DFT results

hexagonal La2O3 (P-3m1, trigonal), (Al_La–Y_La) defect complex, charge +1, spin 1/2, about C1 symmetry, nucleus: Al with 4 O at 1.80 to 1.81 Å, part of the defect, 3.58 Å from the atom with the most spin
functional: PBEsol on HSE06 geometries
remark: a lower, rearranged state exists
²⁷Al quadrupolar coupling constant: 8.19 MHz
spin density integrated over the atom's Voronoi cell: -0.001 electrons

AlN (wurtzite), Ca content 25% and Ge content 25% of cation sites, fully relaxed, one Al24Ca12Ge12N48 SQS, lowest unconstrained polarization switching pathway found for 48 f.u.
functional: r²SCAN+rVV10
remark: not checked against measurements
energy barrier to polarisation reversal, ΔE_b: 42.5 meV per formula unit

zinc blende Al0.75Sc0.25N with Mg on 4.17% of the cation sites and Zr on 4.17% of the cation sites, stress-free, one quasi-random Al32Sc12Zr2Mg2N48 cell
functional: HSE06 on r²SCAN+rVV10 geometries
remark: not checked against measurements
energy relative to the wurtzite phase: 120.3 meV per formula unit

amorphous HfO2 on amorphous InGaZnO4, O atom (bonded to 1 H at 0.97 Å, 1 Ga at 1.94 Å, 1 Zn at 2.06 Å and 1 In at 2.29 Å; bonded to the added H; 5.5 Å into the amorphous InGaZnO4 from the interface) at an O vacancy with added 2 H (charge +2; 5.1 Å into the amorphous InGaZnO4 from the interface) in a stack
functional: HSE06 ΔSCF
remark: atoms' shifts narrowly missed their lab check; one small model of the interface; includes a wider rearrangement of the stack; the passivant doesn't stay bonded at the defect
O 1s chemical shift from the average binding energy in the bulk-like region of the amorphous InGaZnO4 in the absence of the defect: 2.50 eV

an O vacancy with added NH near the interface of amorphous HfO2 on amorphous In2O3, 0.6 Å into the amorphous In2O3 from interface 1
functional: HISS
remark: one site in one model; the passivant doesn't stay bonded at the defect; the defect moves or rebonds away from this site; includes a wider rearrangement of the stack; the same calculation in HSE06 missed its lab check
(+6/+5) charge transition level above the VBM of amorphous In2O3: 1.28 eV

beta-ZrF4 (100), ligand transfer F* + Al(CH3)3 → CH3* + AlF(CH3)2, which hands CH3 to a top Zr atom (originally bonded to 6 F; already with 1 CH3 in place of as many F), 1.54 nm² surface cell
functional: r²SCAN+rVV10
remark: not checked against measurements; the product has a lower form
energy of reaction between the separated reactants and the separated products: 0.91 eV
product desorption energy: 1.67 eV

non-crystalline In–Ga–Zn oxide with [In]:[Ga]:[Zn] = 1:3:6, Zn atom (neighbours O at 1.87, 1.90, 1.97 and 2.29 Å; nearest metal Ga at 2.91 Å), non-defective cell, melt-quench realization 5
functional: DFT-r2SCAN
remark: not checked against measurements; a learned potential made the glass
Zn 1s XPS binding energy shift (initial-state approximation) referenced to the mean of all Zn sites in the defect-free film: 0.48 eV

gas-phase formation of ScCl2F and SiClF3 from ScCl3 and SiF4 via ligand exchange
functional: ωB97M-V//ωB97X-D3(BJ)
Eckart tunnelling factor κ at 100 °C for the highest TS: 1
Eckart tunnelling factor κ at 200 °C for the highest TS: 1
Eckart tunnelling factor κ at 300 °C for the highest TS: 1
Eckart tunnelling factor κ at 400 °C for the highest TS: 1